First-principles data

Q: What does r²SCAN give for a Ga atom (bonded to 4 O; 3.17 Å from the defect) at an O vacancy holding two H (charge 0; as two H on metals; the missing O was bonded to 2 Ga; nearest metals Ga at 1.7 Å, Ga at 1.9 Å, Ga at 2.6 Å, In at 3.4 Å and In at 3.5 Å) in amorphous In-Ga oxide (In:Ga = 1:2) (remark: not checked against measurements; a learned potential made the glass; includes a lasting rearrangement of the glass; with the core hole its sign may differ)?
A: The initial-state Ga 1s binding-energy shift (relative to its element's mean in the defect-free film) is -0.21 eV and the initial-state Ga 1s binding-energy shift (relative to the same atom without the defect) is -0.34 eV.

Task: estimate the transition-state theory on r2SCAN+rVV10 result for the reaction O-H* + AlMe3 → O-AlMe2* + CH4 (first ligand exchange) on α-quartz SiO2(0001) carrying 9.7 geminal silanols per nm² of surface (1.44 nm² supercell) (remark: this method missed its lab check on barriers).
Answer: log10 of the rate constant of crossing the barrier in s⁻¹ (from the adsorbed state, 400 °C) 8.6